Calculated properties

## TaVMn2Co4 [No. 123]
MACE-MPA-0 (machine-learned potential) results
energy of mixing from TaMnCo2 and VMnCo2 in the Fm-3m structure: 10.85 meV/atom